Na₃HoCl₆ (P2₁/c, No. 14), (001) surface, 5.0-Å-thick slab by DFT-PBEsol -> electron affinity 5.31 eV
TaMo₇ (R3̄m, No. 166), vanadium on the Mo site (site 2 of 4), site fraction 1/28 by r2SCAN+SOC -> substitution energy -0.34 eV
Hf₂FeCo₄Ni₂ (C2, No. 5) by DFT-r2SCAN -> volume 12.8 Å³/atom
TaCu₂Al (P4mm, No. 99) by HISS -> density of states within about 0.2 eV of the Fermi level 0.291 states/eV per atom, mean Fermi velocity 7.539 10⁵ m/s
Zr₂AlSi₂ (Immm, No. 71) by DFT-PBEsol -> lowest optical phonon at the zone centre (negative if imaginary) 131.7 cm⁻¹
LiSbS2 (R-3), neutral S vacancy (5-fold site), 48-atom cell by DFT-r2SCAN -> mean outward shift of the defect site's first shell of neighbours 0.053 Å, largest shift of a host atom 0.475 Å
CuSe₂Cl (P2₁/c, No. 14), sheet, 1 layer thick by HSE06+D3(BJ) -> ionization potential 6.35 eV
MgYGe (I4/mmm), Al substituting for Ge, 1 in 10 by DFT (LDA) -> density of states within about 0.4 eV of the Fermi level 0.400 states/eV per atom
SrPtAs, (11-20) film, about 11 Å thick (on the ordered crystal's own axes) by HISS+SOC -> computed band gap 0.00 eV
NbW₄S₁₀ (Cm, No. 8), sheet, 1 layer thick by rev-vdW-DF2 (remark: doubtful: it includes the strain energy of another functional's geometry) -> formation energy -0.98 eV/atom
orthorhombic strontium stannate (Pnma, No. 62), P on the O site (PO) (5-fold site), site fraction 1/24 by SevenNet-0+D3(BJ) (machine-learned potential) -> substitution energy 6.10 eV
NbIr (P4/mmm, No. 123), Zr on the Ir site (ZrIr), site fraction 1/16 by DFT (LDA) -> density of states within about 0.4 eV of the Fermi level 0.744 states/eV per atom